We ran r²SCAN on the monoclinic BaRh2Si9(010) surface (C2/c) and found that its surface energy γ is 1.1 J m-2.

When tetragonal Zr3SiO8 (I-42m) is calculated with HSE06, the computed electronic band gap is 5.7 eV.